Simulation summary

- Mg$_{11}$Bi$_{2}$Ba$_{2}$Tl$_{2}$F$_{34}$ (space group P$\bar{1}$), temperature: 300: Boltzmann equation in PET-MAD, on a structure that the potential relaxed and DFT didn't wave-like tunneling fraction of κ$_{L}$ at 300 K from the Boltzmann transport equation with a machine learning potential 60.30 %, 4-phonon scattering normalised by total scattering for heat-transporting modes at 300 K (phonon Boltzmann equation, MLFF) 7.5 %, phonon mean free path at which the normalized cumulative κ$_{L}$ reaches 0.5 (BTE with an MLFF, T = 300 K) 6.3 nm, lattice contribution to the a-axis thermal conductivity at 300 K (MLFF + BTE) 1.16 W m-1 K-1, b-axis lattice thermal conductivity at 300 K (machine-learned interatomic potential, phonon BTE) 1.14 W m-1 K-1, lattice thermal conductivity along the c axis at 300 K (BTE, MLIP) 1.07 W m-1 K-1
- KSbSe$_{2}$ (space group C2/c): r2SCAN bulk modulus K 16 GPa
- Hg$_{5}$Ba (space group P6/mmm), (10$\bar{1}$1) slab: r2SCAN (remark: perhaps lowered by a distortion) surface energy σ 0.33 J/m^2
- Sn$_{2}$TlAsTe$_{2}$ (space group P$\bar{3}$m1), spin-orbit: if heavy: Eliashberg theory (on r2SCAN's linear response, with PBEsol's spin-orbit correction) T$_{c}$ (isotropic Migdal–Eliashberg) 4.5 K, T$_{c}$ (anisotropic Eliashberg, r2SCAN, any SOC correction included) 4.5 K, electron-phonon coupling constant λ 0.90, logarithmic average phonon frequency ω$_{log}$ in r2SCAN, including any spin-orbit correction 8.3 meV, linear specific heat coefficient γ$_{el}$ (r2SCAN, incl. any SOC correction) 11.32 mJ/(mol K²), London magnetic penetration depth of the defect-free crystal (r2SCAN plus any SOC correction) 85 nm
- GaAu$_{4}$Pt$_{2}$ (space group P4/mmm): r2SCAN crystallographic density D$_{x}$ 18.09 g/cm^3, decomposition energy (negative if stable) 27 meV per atom, E$_{coh}$ 4.18 eV per atom, DOS at the Fermi level 0.26 per eV per atom
- Pd$_{4}$LiO$_{5}$ (space group P4$_{2}$/m): r2SCAN E$_{f}$ -0.84 eV per atom
- ordered Hf$_{0.5}$Ti$_{1.5}$NbSb (space group Pmm2): PBEsol crystallographic density D$_{x}$ 8.67 g/cm^3, decomposition energy (negative if stable) 67 meV per atom, DOS at the Fermi level 1.44 per eV per atom
- CaIn4Pb5 (space group P4/mmm), (001) surface: r2SCAN surface energy σ 0.31 J/m^2